Computed values

r2SCAN+rVV10 gives an unsaturated bond on a Ge atom bonded to three other Ge atoms, close to the interface of SiO2 on Ge(001) (1.1 Å into the Ge from interface 2, total charge 0, reaction: Ge• + H2O → Ge-OH + H) (remark: one path at one site in one model; the released atom ends up bonded, not free; a higher saddle may be missing; not checked against measurements) an energy of the transition state with respect to the neutral dangling bond plus free H2O of 1.09 eV.
DFT-r2SCAN predicts that an unsaturated bond on a Si atom bonded to three other Si atoms, close to the interface of HfSiO4 on Si(001) (0.5 Å into the Si from interface 2, the lower (001) face of Si against HfSiO4, total charge 0, reaction: Si• + H2O → Si-OH + H) (remark: one path at one site in one model; the released atom ends up bonded, not free; an end point may not be fully relaxed; more than one step, with one saddle converged; not checked against measurements) has an energy of the transition state with respect to the neutral dangling bond plus free H2O of 0.63 eV.